(116)-oriented orthorhombic Ni5Zn4Ge2 surface (space group Immm, #71), slab: large by RPBE → COOH adsorption energy (RPBE) -0.59 eV, HCOO adsorption energy (RPBE) -1.10 eV, ΔE_COOH* − ΔE_HCOO* calculated with RPBE 0.51 eV
(100)-oriented monoclinic Co2SbTe2Se surface (space group P21/c, #14), slab: large by RPBE → COOH adsorption energy (RPBE) -0.04 eV, HCOO adsorption energy (RPBE) -0.41 eV, ΔE_COOH* − ΔE_HCOO* calculated with RPBE 0.36 eV
(110)-oriented cubic Fe11Si5 surface (space group Pm-3m, #221), slab: large by RPBE → COOH adsorption energy (RPBE) -1.07 eV, HCOO adsorption energy (RPBE) -1.30 eV, ΔE_COOH* − ΔE_HCOO* calculated with RPBE 0.23 eV
(111)-oriented cubic Ni20Zn3B6 surface (space group Fm-3m, #225) by RPBE → COOH adsorption energy (RPBE) -0.83 eV, HCOO adsorption energy (RPBE) -1.27 eV, ΔE_COOH* − ΔE_HCOO* calculated with RPBE 0.45 eV
GeSb (space group R3m), (0001) surface, slab: large by RPBE → COOH adsorption energy (RPBE) 0.12 eV, HCOO adsorption energy (RPBE) -0.23 eV, ΔE_COOH* − ΔE_HCOO* calculated with RPBE 0.35 eV
(110)-oriented β-CoGa surface, slab: large by RPBE → COOH adsorption energy (RPBE) -0.60 eV, HCOO adsorption energy (RPBE) -0.92 eV, ΔE_COOH* − ΔE_HCOO* calculated with RPBE 0.33 eV
(100)-oriented monoclinic Pd6InBi11 surface (space group Cm, #8) by RPBE → COOH adsorption energy (RPBE) 0.04 eV, HCOO adsorption energy (RPBE) -0.92 eV, ΔE_COOH* − ΔE_HCOO* calculated with RPBE 0.96 eV
(112)-oriented tetragonal CuSbAs2 surface (space group I-42d, #122) by RPBE (remark: relaxed again to a volume 8% larger than its try's) → COOH adsorption energy (RPBE) -0.41 eV, HCOO adsorption energy (RPBE) -0.44 eV, ΔE_COOH* − ΔE_HCOO* calculated with RPBE 0.03 eV
(001)-oriented tetragonal Re2Au5Al2Si2 surface (space group I4/mmm, #139), slab: large by RPBE → COOH adsorption energy (RPBE) -0.08 eV, HCOO adsorption energy (RPBE) -0.46 eV, ΔE_COOH* − ΔE_HCOO* calculated with RPBE 0.37 eV
(011)-oriented orthorhombic CoSbTe2 surface (space group Immm, #71), slab: large by RPBE → COOH adsorption energy (RPBE) 0.23 eV, HCOO adsorption energy (RPBE) -0.13 eV, ΔE_COOH* − ΔE_HCOO* calculated with RPBE 0.37 eV
(100)-oriented monoclinic Co3SbTe3Se2 surface (space group P21, #4), slab: large by RPBE → COOH adsorption energy (RPBE) -0.11 eV, HCOO adsorption energy (RPBE) -0.25 eV, ΔE_COOH* − ΔE_HCOO* calculated with RPBE 0.14 eV
TlCuO2 (space group R-3m), (01-12) surface by RPBE (remark: relaxed again to a volume 10% larger than its try's) → COOH adsorption energy (RPBE) -1.41 eV
(001)-oriented tetragonal Fe5GeB2 surface (space group I4/mcm, #140) by RPBE → COOH adsorption energy (RPBE) -0.30 eV, HCOO adsorption energy (RPBE) -0.68 eV, ΔE_COOH* − ΔE_HCOO* calculated with RPBE 0.38 eV
(001)-oriented tetragonal LiMgFe4As4 surface (space group P4mm, #99), slab: large by RPBE → COOH adsorption energy (RPBE) 0.33 eV, HCOO adsorption energy (RPBE) 0.25 eV, ΔE_COOH* − ΔE_HCOO* calculated with RPBE 0.08 eV
(001)-oriented orthorhombic NiP surface (space group Pbca, #61), slab: large by RPBE → COOH adsorption energy (RPBE) -0.21 eV, HCOO adsorption energy (RPBE) -0.35 eV, ΔE_COOH* − ΔE_HCOO* calculated with RPBE 0.14 eV
CoNi4Zn4Ge2 (space group Immm), slab: large by RPBE (remark: relaxed again to a volume 12% larger than its try's) → COOH adsorption energy (RPBE) -0.85 eV, HCOO adsorption energy (RPBE) -1.28 eV, ΔE_COOH* − ΔE_HCOO* calculated with RPBE 0.43 eV